{"compound": "Fe3CoNi", "space_group": "Cmcm, No. 63", "method": "PET-OMat-S (machine-learned potential)", "remark": "doubtful: the cell and its end members may not have kept one structure", "energy of mixing from Fe3Co2 and Fe3Ni2 in the Fmmm structure [meV/atom]": 43.61}